Simulation summary

Ti3Pd2Zn [P4mm] | r2SCAN | ΔH_f: -0.46 eV atom⁻¹
monoclinic ScAgP2O7 [C2] | r2SCAN | elastic stiffness C46: 18.2 GPa
tetragonal MnMg30CaO32 [P4/mmm] | r²SCAN+U shifted to the HSE06 gap | direct absorption edge (α = 1 μm⁻¹): 6.31 eV | calculated absorption onset relative to the band gap: 2.53 eV | direct absorption edge (α = 10 μm⁻¹): 6.82 eV | α at 589 nm (direct transitions only): 0.00 per μm | ideal PCE at 0.5 μm absorber thickness (direct transitions only): 0.0 %
hexagonal GaFe2 [P-62m] | r2SCAN | 3d orbital population per Fe atom (occupied states): 6.7 | centre of gravity of the occupied Fe 3d states with respect to the Fermi energy: -2.69 eV | 4s orbital population per Ga atom (occupied states): 1.2 | centre of gravity of the occupied Ga 4s states with respect to the Fermi energy: -7.52 eV | 4p orbital population per Ga atom (occupied states): 2.7 | centre of gravity of the occupied Ga 4p states with respect to the Fermi energy: -4.11 eV
orthorhombic RuMg4La [Pmma] | r2SCAN | 400–700 nm absorption cross section per volume of a sphere in water in the small-particle limit: 21 μm²/μm³ | 700–1350 nm absorption cross section per volume of a sphere in water in the small-particle limit: 5.8 μm²/μm³
tetragonal NiNbSrAs2 [I-4m2] | r2SCAN | Nb NQCC (absolute value): 23.5 MHz | frequency of the uppermost Nb NQR line: 3.91 MHz | electric field gradient V_zz at Ni: 2.72 ×10²¹ V/m² | (V_xx − V_yy)/V_zz at the Ni site: 0.00 | Ni NQCC (absolute value): 10.7 MHz | frequency of the uppermost Ni NQR line: 5.33 MHz
rhombohedral SnMn3O8 [R-3m] | r²SCAN with spin–orbit coupling | magnetocrystalline anisotropy K: -0.26 MJ/m³ | magnetocrystalline anisotropy (MCA): -0.077 meV per magnetic atom
orthorhombic Cr2VC2 [Cmcm] | r2SCAN | 3d orbital population per V atom (occupied states): 3.8 | centre of gravity of the occupied V 3d states with respect to the Fermi energy: -3.32 eV | 3d orbital population per Cr atom (occupied states): 5.0 | centre of gravity of the occupied Cr 3d states with respect to the Fermi energy: -2.88 eV | 2p orbital population per C atom (occupied states): 3.4 | centre of gravity of the occupied C 2p states with respect to the Fermi energy: -4.71 eV
monoclinic Ag2Y3KSe6 [C2/m] | r²SCAN+rVV10 | electron density-of-states effective mass: 0.85 m_e | effective density of states in the conduction band at 300 K: 2e+19 per cm³ | energy offset of the second conduction band from the first: 0.23 eV | effective hole mass: 0.47 m_e | density of states effective mass of holes: 0.66 m_e | valence-band effective DOS at 300 K: 1.4e+19 per cm³
monoclinic PdBa6P2 [C2/m] | r²SCAN+rVV10 | modulus of rigidity (G): 6.2 GPa | Young modulus: 16.2 GPa | lateral contraction ratio ν: 0.30 | ρ_calc: 3.85 g cm⁻³ | bulk modulus (K): 13.0 GPa | universal elastic anisotropy (A_U): 2.1
monoclinic VTlPS5 [C2/m] | r2SCAN | 3p orbital population per S atom (occupied states): 4.5 | occupied S 3p band centre relative to the VBM: -3.11 eV
monoclinic Sn4Pd2Y3 [C2/m] | r2SCAN | incompressibility: 72 GPa